Computed values

When Ge$_3$S$_7$SeSn (space group P3m1) is calculated with PBEsol+D3 (remark: doubtful: it includes the strain energy of another functional's geometry), the ΔE$_{mix}$ vs. P3m1 Sn$_4$S$_7$Se and P3m1 Ge$_4$S$_7$Se is 23.12 meV/atom.